Computed values

gas-phase negative-ion formation process NiI + e⁻ → I⁻ + Ni | PBE0-D3(BJ)//ωB97X-D3(BJ) (remark: not checked against measurements) | thermochemical threshold at 0 K: -0.12 eV
gas-phase dissociative ionization e⁻ + Al(nPr)Cl2 → AlCl2⁺ + nPr + 2 e⁻ | ωB97M-V//ωB97X-D3(BJ) (remark: not checked against measurements) | thermochemical threshold at 0 K: 11.19 eV
process e⁻ + SeH(NCO) → SeH + NCO⁻ (dissociative attachment, gas phase) | CCSD(T)//ωB97X-D3(BJ) (remark: not checked against measurements) | thermochemical threshold at 0 K: -1.10 eV
the gas-phase dissociative ionization e⁻ + Si(CF3)Cl2 → Si(CF3)Cl⁺ + Cl + 2 e⁻ | ωB97M-V//ωB97X-D3(BJ) (remark: not checked against measurements) | thermochemical threshold at 0 K: 12.63 eV
the gas-phase ion-pair formation e⁻ + Si(NMe2)3(NEtMe) → Si(NMe2)3⁻ + NEtMe⁺ (rearranged) + e⁻ | B2GP-PLYP-D3(BJ)//ωB97X-D3(BJ) (remark: not checked against measurements) | thermochemical threshold at 0 K: 8.44 eV
gas-phase ionizing electron–SnCl3(NiPr2) collision yielding SnCl3 + NiPr2⁺ + 2e (fragment ion rearranged) | ωB97M-V//ωB97X-D3(BJ) (remark: not checked against measurements) | thermochemical threshold at 0 K: 7.64 eV
gas-phase electron-impact dissociative ionization e + RhCl(OH) → Rh(OH)⁺ + Cl + 2e | r2SCAN-D4//ωB97X-D3(BJ) (remark: not checked against measurements; a ground state's spin is unsure) | thermochemical threshold at 0 K: 11.95 eV
gas-phase dissociative electron attachment e⁻ + GeMeI3 → GeI3⁻ + CH3 | CCSD(T)//ωB97X-D3(BJ) (remark: not checked against measurements) | thermochemical threshold at 0 K: -0.76 eV